Task: estimate the rVV10 result for NbS2 in P63/mmc (on the lattice of NbSe2).
Answer: lowest zone-centre optic mode frequency (negative when imaginary) 11.30 cm⁻¹

Task: estimate the HSE06 result for the Mg-Pt-In-Al compound Mg₄Pt₂InAl in P-6m2.
Answer: average volume per atom 18.7 Å^3/atom

Task: estimate the PBEsol result for Ir3WO8 in Immm.
Answer: lowest zone-centre optic mode frequency (negative when imaginary) 125.6 cm⁻¹

Q: What does HSE06 give for the Ta-Pt-Cu compound Ta₂PtCu₃ in R-3m (remark: without LO-TO splitting)?
A: The ω_max(Γ) is 344 cm⁻¹.

Task: estimate the r2SCAN result for InAlB₂As₄ in Pmm2.
Answer: ρ_calc 5.009 g/cm^3, average distance from each atom to its closest neighbor 2.248 Å, lattice constant a 3.705 Å, b lattice parameter 7.421 Å, c 5.584 Å and mean first-shell distance ⟨R⟩ for the As site 2.226 Å

Task: estimate the HSE06 result for LuB₆ (lutetium hexaboride) in Pm-3m.
Answer: lowest zone-centre optic mode frequency (negative when imaginary) 71.37 cm⁻¹

Task: estimate the PBEsol result for the La-In compound La₇In in Fm-3m (+1.5% uniaxial strain along [110]).
Answer: average volume per atom 31.9 Å^3/atom

Task: estimate the r2SCAN+SOC result for InGa₃P₂Sb₂ in C2 (remark: doubtful: it includes the strain energy of another functional's geometry).
Answer: E_form -0.32 eV atom⁻¹

Task: estimate the PBEsol result for AgNa2BiBr6 in R3 (remark: without LO-TO splitting).
Answer: ω_max(Γ) 159 cm⁻¹

Task: estimate the HSE06 result for ScAsO₄ (scandium arsenate) in I4₁/a.
Answer: E_form -2.36 eV atom⁻¹

Q: What does LDA give for the La-Cd compound La₃Cd in Pm-3m?
A: The E_form is -0.15 eV atom⁻¹.

Task: estimate the BEEF-vdW result for Ti₃Mo₂Ge₃C₈ in P3m1.
Answer: theoretical band gap E_g 0.00 eV

Q: What does BEEF-vdW give for Cs₂BaCaZnSe₄ in Cm (+1% biaxial strain in the (010) plane)?
A: The strain energy is 0.636 meV/atom and the mean in-plane stress σ_∥ (positive = tensile) is 0.288 GPa.

Q: What does PET-OMat-S (machine-learned potential) give for the titanium bismuth telluride TiBiTe₂ in P-6m2?
A: The E_form is -0.42 eV atom⁻¹.

Task: estimate the B1WC result for Ga₅AlP₄Sb₂ in Pmm2 (+1.5% biaxial strain in the (001) plane).
Answer: theoretical direct band gap 1.114 eV

Task: estimate the rVV10 result for HfSeTe in P3m1 (+2% biaxial strain in the (0001) plane).
Answer: average volume per atom 29.5 Å^3/atom